gas-phase oxidative addition Ir(MeCp) + NH3 → IrH(MeCp)(NH2)
functional: ωB97X-D3(BJ)
standard entropy of activation at 298 K (p° = 1 bar) on the triplet surface with respect to infinitely separated reactants: -150.0 J/(mol K)
ZPE term in the triplet-channel enthalpy barrier referenced to infinitely separated reactants: -3.6 kJ mol⁻¹

gas-phase conversion of SnCl4 to Sn(SiH3)Cl3 via silylation by SiH4 with release of HCl
functional: ωB97X-D3(BJ)
activation entropy ΔS‡ at 298 K and 1 bar for the singlet pathway from isolated reactants: -123.5 J/(mol K)
zero-point energy of the singlet transition state relative to the separated reactants: -4.1 kJ mol⁻¹

oxidative addition reaction RuCl2(CO)2 + Si2H6 → Ru(SiH3)2Cl2(CO)2 in the gas phase
functional: ωB97X-D3(BJ)
standard entropy of activation at 298 K (p° = 1 bar) on the triplet surface with respect to infinitely separated reactants: -158.6 J/(mol K)
ZPE term in the triplet-channel enthalpy barrier referenced to infinitely separated reactants: 2.5 kJ mol⁻¹

the gas-phase protolysis Ga(C2H5)3 + HI → Ga(C2H5)2I + C2H6
functional: ωB97X-D3(BJ)
activation entropy ΔS‡ at 298 K and 1 bar for the singlet pathway from isolated reactants: -151.7 J/(mol K)
zero-point energy of the singlet transition state relative to the separated reactants: 4.0 kJ mol⁻¹

gas-phase abstraction pathway from TaF5 + SiCl3 to TaF4 + SiCl3F
functional: ωB97X-D3(BJ)
ΔS‡(298 K, 1 bar) relative to separated reactants on the doublet surface: -172.3 J/(mol K)
zero-point energy correction to the activation enthalpy from separated reactants (doublet pathway): 2.2 kJ mol⁻¹

the gas-phase protolysis SiF4 + HCOOH → SiF3OCHO + HF
functional: ωB97X-D3(BJ)
activation entropy ΔS‡ at 298 K and 1 bar for the singlet pathway from isolated reactants: -162.8 J/(mol K)
zero-point energy of the singlet transition state relative to the separated reactants: -0.4 kJ mol⁻¹

gas-phase reaction WCl5 + Si(OH)(OSiH3)3 → W(OH)Cl4 + SiCl(OSiH3)3, second reactant: a molecular model of a lone silanol; surface modeled: silica
functional: ωB97X-D3(BJ)
ΔS‡(298 K, 1 bar) relative to separated reactants on the doublet surface: -234.8 J/(mol K)
zero-point energy correction to the activation enthalpy from separated reactants (doublet pathway): 7.1 kJ mol⁻¹

gas-phase reaction WCl5 + cyclo[OSiH2OSiH2] → W(OSiH2OSiH2Cl)Cl4, second reactant: a molecular model of a siloxane ring of two Si; surface modeled: silica
functional: ωB97X-D3(BJ)
ΔS‡(298 K, 1 bar) relative to separated reactants on the doublet surface: -168.7 J/(mol K)
zero-point energy correction to the activation enthalpy from separated reactants (doublet pathway): 3.9 kJ mol⁻¹

gas-phase reaction Si(CH3)3(N(CH3)2) + HOSiH2OSiH2OH → Si(CH3)3(OSiH2OSiH2OH) + HN(CH3)2, second reactant: a molecular model of a pair of neighbouring silanols; surface modeled: silica
functional: ωB97X-D3(BJ)
activation entropy ΔS‡ at 298 K and 1 bar for the singlet pathway from isolated reactants: -224.3 J/(mol K)
zero-point energy of the singlet transition state relative to the separated reactants: 16.1 kJ mol⁻¹

gas-phase conversion of NbBr5 to Nb(SiH3)Br4 via silylation by SiH4 with release of HBr
functional: ωB97X-D3(BJ)
activation entropy ΔS‡ at 298 K and 1 bar for the singlet pathway from isolated reactants: -142.3 J/(mol K)
zero-point energy of the singlet transition state relative to the separated reactants: 0.1 kJ mol⁻¹

gas-phase reaction InCl3 + HI → InCl2I + HCl
functional: ωB97X-D3(BJ)
activation entropy ΔS‡ at 298 K and 1 bar for the singlet pathway from isolated reactants: -138.9 J/(mol K)
zero-point energy of the singlet transition state relative to the separated reactants: -1.7 kJ mol⁻¹

the gas-phase abstraction Ru(CH2CHCHCH2)(PhEt) + Cl → Ru(cyclo[C(CH2CH2)CHCHCHCHCH])(CH2CHCHCH2) + HCl, PhEt: ethylbenzene
functional: ωB97X-D3(BJ)
ΔS‡(298 K, 1 bar) relative to separated reactants on the doublet surface: -128.6 J/(mol K)
zero-point energy correction to the activation enthalpy from separated reactants (doublet pathway): -18.8 kJ mol⁻¹

the gas-phase silylation AlF3 + Si2H6 → Al(SiH3)F2 + SiH3F
functional: ωB97X-D3(BJ)
activation entropy ΔS‡ at 298 K and 1 bar for the singlet pathway from isolated reactants: -153.4 J/(mol K)
zero-point energy of the singlet transition state relative to the separated reactants: 7.4 kJ mol⁻¹

gas-phase reaction Si(CH3)3(NHSi(CH3)3) + Si(OH)2(OSiH3)2 → Si(CH3)3(OSi(OH)(OSiH3)2) + Si(CH3)3(NH2), second reactant: a molecular model of a geminal silanol; surface modeled: silica
functional: ωB97X-D3(BJ)
activation entropy ΔS‡ at 298 K and 1 bar for the singlet pathway from isolated reactants: -236.4 J/(mol K)
zero-point energy of the singlet transition state relative to the separated reactants: 13.5 kJ mol⁻¹

gas-phase reaction Hf(CH3)2Cp2 + SiH(OSiH3)3 → Hf(Si(OSiH3)3)(CH3)Cp2 + CH4, second reactant: a molecular model of a hydride; surface modeled: silica
functional: ωB97X-D3(BJ)
activation entropy ΔS‡ at 298 K and 1 bar for the singlet pathway from isolated reactants: -220.7 J/(mol K)
zero-point energy of the singlet transition state relative to the separated reactants: 9.7 kJ mol⁻¹

gas-phase reaction MoBr4 + HI → MoBr3I + HBr
functional: ωB97X-D3(BJ)
standard entropy of activation at 298 K (p° = 1 bar) on the triplet surface with respect to infinitely separated reactants: -139.7 J/(mol K)
ZPE term in the triplet-channel enthalpy barrier referenced to infinitely separated reactants: 3.5 kJ mol⁻¹